DFT results

SrAg₂Te₂ in C2/c / r²SCAN / V/N 31 A^3/atom
Sr2MgNbO6 in C2/m, -3% biaxial strain in the (001) plane / PBEsol / V/N 12 A^3/atom